First-principles data

CaLaMg4As4 (C2/m) by LAK => density of states within about 0.4 eV of the Fermi energy 0.251 states/eV per atom
Zr3TiPd2 (Amm2) by LDA (VWN) => density of states within about 0.4 eV of the Fermi energy 0.788 states/eV per atom
In2PTe (P4/mmm) by WC => density of states within about 0.4 eV of the Fermi energy 0.305 states/eV per atom
Ti6ReMoNi4 (I4/mmm) by SOGGA => density of states within about 0.4 eV of the Fermi energy 1.032 states/eV per atom
LaPt2Zn2 (Fmmm) by r2SCAN => density of states within about 0.4 eV of the Fermi energy 0.444 states/eV per atom
Rb2PdCuCl6 (Fm-3m) by HISS => density of states within about 0.4 eV of the Fermi energy 0.208 states/eV per atom
In3Al5P6Bi2 (R3m) by r2SCAN-L => density of states within about 0.4 eV of the Fermi energy 0.152 states/eV per atom
BaMgCu2 (C2/m) by LDA => density of states within about 0.4 eV of the Fermi energy 0.502 states/eV per atom